## Al2MgSe2Te2 (C2), conduction-band electrons
r2SCAN + spin-orbit coupling results
300 K Seebeck coefficient when doped to 1e+18 carriers per cubic centimeter: -361 μV/K
300 K Seebeck coefficient when doped to 1e+19 carriers per cubic centimeter: -175 μV/K
300 K Seebeck coefficient when doped to 1e+20 carriers per cubic centimeter: -53 μV/K

## Ca3La4O9 (R3), p-type transport
HSE06 + spin-orbit coupling results
300 K Seebeck coefficient when doped to 1e+18 carriers per cubic centimeter: 700 μV/K
300 K Seebeck coefficient when doped to 1e+19 carriers per cubic centimeter: 502 μV/K
300 K Seebeck coefficient when doped to 1e+20 carriers per cubic centimeter: 306 μV/K
300 K Seebeck coefficient when doped to 1e+21 carriers per cubic centimeter: 125 μV/K

## K2(HCO3)F·H2O (P2_1/m), conduction-band electrons
r2SCAN + spin-orbit coupling results
300 K Seebeck coefficient when doped to 1e+18 carriers per cubic centimeter: -429 μV/K
300 K Seebeck coefficient when doped to 1e+19 carriers per cubic centimeter: -236 μV/K
300 K Seebeck coefficient when doped to 1e+20 carriers per cubic centimeter: -81 μV/K

## CsHO8P2Zn2 (Cmce), p-type transport
r2SCAN + spin-orbit coupling results
remark: The holes are so heavy that they may hop rather than move in bands, which the calculation assumes
300 K Seebeck coefficient when doped to 1e+18 carriers per cubic centimeter: 729 μV/K
300 K Seebeck coefficient when doped to 1e+19 carriers per cubic centimeter: 531 μV/K
300 K Seebeck coefficient when doped to 1e+20 carriers per cubic centimeter: 335 μV/K
300 K Seebeck coefficient when doped to 1e+21 carriers per cubic centimeter: 155 μV/K

## Ag2BaSSiTe3 (Cm), conduction-band electrons
HSE06 + spin-orbit coupling results
300 K Seebeck coefficient when doped to 1e+18 carriers per cubic centimeter: -394 μV/K
300 K Seebeck coefficient when doped to 1e+19 carriers per cubic centimeter: -206 μV/K
300 K Seebeck coefficient when doped to 1e+20 carriers per cubic centimeter: -77 μV/K
300 K Seebeck coefficient when doped to 1e+21 carriers per cubic centimeter: -26 μV/K

## orthorhombic SiAs2 (Pbam), electrons
r2SCAN + spin-orbit coupling results
300 K Seebeck coefficient when doped to 1e+18 carriers per cubic centimeter: -461 μV/K
300 K Seebeck coefficient when doped to 1e+19 carriers per cubic centimeter: -268 μV/K
300 K Seebeck coefficient when doped to 1e+20 carriers per cubic centimeter: -119 μV/K
300 K Seebeck coefficient when doped to 1e+21 carriers per cubic centimeter: -55 μV/K

## O3Te (Pnna), conduction-band electrons
r2SCAN + spin-orbit coupling results
300 K Seebeck coefficient when doped to 1e+18 carriers per cubic centimeter: -389 μV/K
300 K Seebeck coefficient when doped to 1e+19 carriers per cubic centimeter: -200 μV/K
300 K Seebeck coefficient when doped to 1e+20 carriers per cubic centimeter: -63 μV/K

## C14H12CdN8S2 (P-1), p-type transport
HSE06 + spin-orbit coupling results
300 K Seebeck coefficient when doped to 1e+18 carriers per cubic centimeter: 614 μV/K
300 K Seebeck coefficient when doped to 1e+19 carriers per cubic centimeter: 416 μV/K
300 K Seebeck coefficient when doped to 1e+20 carriers per cubic centimeter: 220 μV/K
300 K Seebeck coefficient when doped to 1e+21 carriers per cubic centimeter: 29 μV/K

## AsNbO5 (P4/n), conduction-band electrons
HSE06 + spin-orbit coupling results
300 K Seebeck coefficient when doped to 1e+18 carriers per cubic centimeter: -513 μV/K
300 K Seebeck coefficient when doped to 1e+19 carriers per cubic centimeter: -317 μV/K
300 K Seebeck coefficient when doped to 1e+20 carriers per cubic centimeter: -141 μV/K
300 K Seebeck coefficient when doped to 1e+21 carriers per cubic centimeter: -35 μV/K

## Ag2MgP2S6 (C2/c), holes
HSE06 + spin-orbit coupling results
300 K Seebeck coefficient when doped to 1e+18 carriers per cubic centimeter: 591 μV/K
300 K Seebeck coefficient when doped to 1e+19 carriers per cubic centimeter: 395 μV/K
300 K Seebeck coefficient when doped to 1e+20 carriers per cubic centimeter: 214 μV/K
300 K Seebeck coefficient when doped to 1e+21 carriers per cubic centimeter: 91 μV/K

## NaCl-type ErSb, p-type transport
r2SCAN + spin-orbit coupling results
remark: The undoped crystal's own electrons and holes change the coefficient by 10 μV/K or more up to 10²¹ per cm³ at 300 K, up to 10²¹ at 600 K and up to 10²¹ at 900 K, and the second set's often at heavier doping and lower temperature too. Those values, of which some even have their sign reversed, hang on the overlap, and on giving electrons and holes the same relaxation time. r2SCAN can close a real gap. In the DFT code and without spin-orbit coupling, HSE06 gives these bands no gap
300 K Seebeck coefficient when doped to 1e+18 carriers per cubic centimeter: -7 μV/K
300 K Seebeck coefficient when doped to 1e+19 carriers per cubic centimeter: -7 μV/K
300 K Seebeck coefficient when doped to 1e+20 carriers per cubic centimeter: -6 μV/K
300 K Seebeck coefficient when doped to 1e+21 carriers per cubic centimeter: 2 μV/K

## HfO8W2 (P-3m1), conduction-band electrons
r2SCAN + spin-orbit coupling results
300 K Seebeck coefficient when doped to 1e+18 carriers per cubic centimeter: -510 μV/K
300 K Seebeck coefficient when doped to 1e+19 carriers per cubic centimeter: -314 μV/K
300 K Seebeck coefficient when doped to 1e+20 carriers per cubic centimeter: -142 μV/K
300 K Seebeck coefficient when doped to 1e+21 carriers per cubic centimeter: -46 μV/K

## BaP10Si7 (P1), conduction-band electrons
HSE06 + spin-orbit coupling results
300 K Seebeck coefficient when doped to 1e+18 carriers per cubic centimeter: -411 μV/K
300 K Seebeck coefficient when doped to 1e+19 carriers per cubic centimeter: -226 μV/K
300 K Seebeck coefficient when doped to 1e+20 carriers per cubic centimeter: -108 μV/K
300 K Seebeck coefficient when doped to 1e+21 carriers per cubic centimeter: -34 μV/K

## BaCaO6SrW (P-1), p-type transport
HSE06 + spin-orbit coupling results
remark: The holes are so heavy that they may hop rather than move in bands, which the calculation assumes
300 K Seebeck coefficient when doped to 1e+18 carriers per cubic centimeter: 802 μV/K
300 K Seebeck coefficient when doped to 1e+19 carriers per cubic centimeter: 604 μV/K
300 K Seebeck coefficient when doped to 1e+20 carriers per cubic centimeter: 406 μV/K
300 K Seebeck coefficient when doped to 1e+21 carriers per cubic centimeter: 210 μV/K

## MgO4RhSc (Imma), p-type transport
HSE06 + spin-orbit coupling results
300 K Seebeck coefficient when doped to 1e+18 carriers per cubic centimeter: 563 μV/K
300 K Seebeck coefficient when doped to 1e+19 carriers per cubic centimeter: 366 μV/K
300 K Seebeck coefficient when doped to 1e+20 carriers per cubic centimeter: 180 μV/K
300 K Seebeck coefficient when doped to 1e+21 carriers per cubic centimeter: 62 μV/K

## HgMgTe2 (Pmn2_1), p-type transport
HSE06 + spin-orbit coupling results
300 K Seebeck coefficient when doped to 1e+18 carriers per cubic centimeter: 440 μV/K
300 K Seebeck coefficient when doped to 1e+19 carriers per cubic centimeter: 257 μV/K
300 K Seebeck coefficient when doped to 1e+20 carriers per cubic centimeter: 122 μV/K
300 K Seebeck coefficient when doped to 1e+21 carriers per cubic centimeter: 26 μV/K

## chalcopyrite AgAlTe2, conduction-band electrons
HSE06 + spin-orbit coupling results
300 K Seebeck coefficient when doped to 1e+18 carriers per cubic centimeter: -248 μV/K
300 K Seebeck coefficient when doped to 1e+19 carriers per cubic centimeter: -90 μV/K
300 K Seebeck coefficient when doped to 1e+20 carriers per cubic centimeter: -27 μV/K

## CdAl4Sb4S (R3m), electrons
HSE06 + spin-orbit coupling results
300 K Seebeck coefficient when doped to 1e+18 carriers per cubic centimeter: -283 μV/K
300 K Seebeck coefficient when doped to 1e+19 carriers per cubic centimeter: -114 μV/K
300 K Seebeck coefficient when doped to 1e+20 carriers per cubic centimeter: -32 μV/K

## Ge2O5Sr (P-1), p-type transport
HSE06 + spin-orbit coupling results
300 K Seebeck coefficient when doped to 1e+18 carriers per cubic centimeter: 718 μV/K
300 K Seebeck coefficient when doped to 1e+19 carriers per cubic centimeter: 520 μV/K
300 K Seebeck coefficient when doped to 1e+20 carriers per cubic centimeter: 323 μV/K
300 K Seebeck coefficient when doped to 1e+21 carriers per cubic centimeter: 135 μV/K

## B6F2O11Sr3 (P2_1), p-type transport
r2SCAN + spin-orbit coupling results
remark: The holes are so heavy that they may hop rather than move in bands, which the calculation assumes
300 K Seebeck coefficient when doped to 1e+18 carriers per cubic centimeter: 753 μV/K
300 K Seebeck coefficient when doped to 1e+19 carriers per cubic centimeter: 555 μV/K
300 K Seebeck coefficient when doped to 1e+20 carriers per cubic centimeter: 356 μV/K
300 K Seebeck coefficient when doped to 1e+21 carriers per cubic centimeter: 152 μV/K

## BCuS2 (P2_1), p-type transport
HSE06 + spin-orbit coupling results
300 K Seebeck coefficient when doped to 1e+18 carriers per cubic centimeter: 691 μV/K
300 K Seebeck coefficient when doped to 1e+19 carriers per cubic centimeter: 493 μV/K
300 K Seebeck coefficient when doped to 1e+20 carriers per cubic centimeter: 298 μV/K
300 K Seebeck coefficient when doped to 1e+21 carriers per cubic centimeter: 125 μV/K

## CdSiAsP (Cc), holes
HSE06 + spin-orbit coupling results
300 K Seebeck coefficient when doped to 1e+18 carriers per cubic centimeter: 373 μV/K
300 K Seebeck coefficient when doped to 1e+19 carriers per cubic centimeter: 198 μV/K
300 K Seebeck coefficient when doped to 1e+20 carriers per cubic centimeter: 101 μV/K
300 K Seebeck coefficient when doped to 1e+21 carriers per cubic centimeter: 73 μV/K

## Sr-åkermanite (Sr2MgSi2O7) (P-421m), electrons
r2SCAN + spin-orbit coupling results
300 K Seebeck coefficient when doped to 1e+18 carriers per cubic centimeter: -394 μV/K
300 K Seebeck coefficient when doped to 1e+19 carriers per cubic centimeter: -204 μV/K
300 K Seebeck coefficient when doped to 1e+20 carriers per cubic centimeter: -63 μV/K

## palmierite (K2O8PbS2), conduction-band electrons
r2SCAN + spin-orbit coupling results
300 K Seebeck coefficient when doped to 1e+18 carriers per cubic centimeter: -714 μV/K
300 K Seebeck coefficient when doped to 1e+19 carriers per cubic centimeter: -516 μV/K
300 K Seebeck coefficient when doped to 1e+20 carriers per cubic centimeter: -321 μV/K
300 K Seebeck coefficient when doped to 1e+21 carriers per cubic centimeter: -145 μV/K

## BaSb2B2O7 (R32), holes
HSE06 + spin-orbit coupling results
300 K Seebeck coefficient when doped to 1e+18 carriers per cubic centimeter: 520 μV/K
300 K Seebeck coefficient when doped to 1e+19 carriers per cubic centimeter: 324 μV/K
300 K Seebeck coefficient when doped to 1e+20 carriers per cubic centimeter: 145 μV/K
300 K Seebeck coefficient when doped to 1e+21 carriers per cubic centimeter: 38 μV/K

## GaInTe3 (Cc), conduction-band electrons
HSE06 + spin-orbit coupling results
300 K Seebeck coefficient when doped to 1e+18 carriers per cubic centimeter: -480 μV/K
300 K Seebeck coefficient when doped to 1e+19 carriers per cubic centimeter: -288 μV/K
300 K Seebeck coefficient when doped to 1e+20 carriers per cubic centimeter: -125 μV/K
300 K Seebeck coefficient when doped to 1e+21 carriers per cubic centimeter: -42 μV/K

## Se6TeTi2 (C2/m), conduction-band electrons
r2SCAN + spin-orbit coupling results
remark: The undoped crystal's own electrons and holes change the coefficient by 10 μV/K or more up to 10¹⁹ per cm³ at 300 K, up to 10²⁰ at 600 K and up to 10²¹ at 900 K, and the second set's often at heavier doping and lower temperature too. Those values, of which some even have their sign reversed, hang on the gap, and on giving electrons and holes the same relaxation time. r2SCAN usually makes a gap too narrow. HSE06 gives these bands a gap of 0.38 eV
300 K Seebeck coefficient when doped to 1e+18 carriers per cubic centimeter: -4 μV/K
300 K Seebeck coefficient when doped to 1e+19 carriers per cubic centimeter: -108 μV/K
300 K Seebeck coefficient when doped to 1e+20 carriers per cubic centimeter: -153 μV/K
300 K Seebeck coefficient when doped to 1e+21 carriers per cubic centimeter: -92 μV/K

## Ba5PtSe4 (I4/mmm), electrons
r2SCAN + spin-orbit coupling results
300 K Seebeck coefficient when doped to 1e+18 carriers per cubic centimeter: -469 μV/K
300 K Seebeck coefficient when doped to 1e+19 carriers per cubic centimeter: -271 μV/K
300 K Seebeck coefficient when doped to 1e+20 carriers per cubic centimeter: -84 μV/K

## F7PSn (P1), p-type transport
r2SCAN + spin-orbit coupling results
remark: The holes are so heavy that they may hop rather than move in bands, which the calculation assumes
300 K Seebeck coefficient when doped to 1e+18 carriers per cubic centimeter: 712 μV/K
300 K Seebeck coefficient when doped to 1e+19 carriers per cubic centimeter: 513 μV/K
300 K Seebeck coefficient when doped to 1e+20 carriers per cubic centimeter: 316 μV/K
300 K Seebeck coefficient when doped to 1e+21 carriers per cubic centimeter: 122 μV/K

## Ba4O8SbY (Cmmm), conduction-band electrons
r2SCAN + spin-orbit coupling results
300 K Seebeck coefficient when doped to 1e+18 carriers per cubic centimeter: -422 μV/K
300 K Seebeck coefficient when doped to 1e+19 carriers per cubic centimeter: -230 μV/K
300 K Seebeck coefficient when doped to 1e+20 carriers per cubic centimeter: -78 μV/K

## Li2O13Ti6 (C2/m), conduction-band electrons
HSE06 + spin-orbit coupling results
remark: The electrons are so heavy that they may hop rather than move in bands, which the calculation assumes
300 K Seebeck coefficient when doped to 1e+18 carriers per cubic centimeter: -785 μV/K
300 K Seebeck coefficient when doped to 1e+19 carriers per cubic centimeter: -586 μV/K
300 K Seebeck coefficient when doped to 1e+20 carriers per cubic centimeter: -388 μV/K
300 K Seebeck coefficient when doped to 1e+21 carriers per cubic centimeter: -186 μV/K

## C6H4CdN4S2 (P21/m), electrons
r2SCAN + spin-orbit coupling results
remark: The electrons are so heavy that they may hop rather than move in bands, which the calculation assumes
300 K Seebeck coefficient when doped to 1e+18 carriers per cubic centimeter: -714 μV/K
300 K Seebeck coefficient when doped to 1e+19 carriers per cubic centimeter: -516 μV/K
300 K Seebeck coefficient when doped to 1e+20 carriers per cubic centimeter: -318 μV/K
300 K Seebeck coefficient when doped to 1e+21 carriers per cubic centimeter: -124 μV/K